We ran PET-OMAD-S (machine-learned potential) on Li3Ti3Ir3SnSi2 in Imm2 (+1.5% biaxial strain in the (100) plane) (remark: without LO-TO splitting) and found that its top optical phonon is 476 cm-1.

We ran HSE06 on TiAuCuZn in F-43m and found that its energy of formation is -0.3 eV/atom.

When Al1 Ga2 Sb3 in C222_1 is calculated with HSE06, the calculated smallest direct gap is 1.169 eV.

We ran r²SCAN on Al3 Cu1 Fe2 in P4/mmm (remark: doubtful: the run may have ended in a false, metastable or unconverged electronic or spin state) and found that its net moment is 0.0 μB/atom.

When Ag4I3Cl in Pm-3m is calculated with PBEsol (remark: doubtful: the cell and its end members may not have kept one structure), the energy of mixing from AgCl and AgI in the Fm-3m structure is 16.66 meV/atom.

When Ge1 In2 Te1 in I-42d (+0.8% (001) biaxial strain) is calculated with SG4 (remark: without LO-TO splitting), the top optical phonon is 237 cm-1.

We ran r²SCAN+D3(BJ)-ATM on Ga3 In1 N6 Sc2 in Pm and found that its mean electron mass is 0.24 m_e.

We ran r²SCAN+SOC on B4 Sc1 Ti1 in Immm and found that its volume is 9 Å³/atom.